| formula | system | method | remark | result |
|---|---|---|---|---|
| gaseous MoHCp(CO)2 | - | ωB97M-V//ωB97X-D3(BJ) | - | ground-state spin multiplicity 1 |
| intermediate in the aqueous cleavage of the Ge-Si bond of GeH(GeH3)2-SiH3 (a cluster model of SiGe) by water | 3 further explicit waters, in pure water, direct path with no adduct; at this point: with the bond broken and a new group on the center | ωB97M-V/SMD//B3LYP-D4 | - | IAO partial charge of the central Ge 0.53 e; IAO-derived partial atomic charge on the Si being displaced -0.28 e; Wiberg bond index of the newly formed Ge–O bond 0.59 |
| wurtzite GaN with 8.33% Lu on the cation sublattice | (0001) film at -1% biaxial strain, one quasi-random Ga44Lu4N48 cell, single domain | r²SCAN | not checked against measurements | C11 342 GPa; C12 145 GPa; C13 110 GPa; C33 359 GPa; C44 86 GPa |
| Nb2 cluster adsorbed on clean TiN(100) | lowest form found, unreacted with the surface | GGA-PBEsol | the same calculation in r2SCAN+rVV10 missed its lab check | energy per atom to break the cluster up completely into isolated adatoms on the surface 1.48 eV; detachment energy of one atom to an isolated adatom 2.96 eV; E$_f$/atom, referenced to the bulk metal 2.25 eV |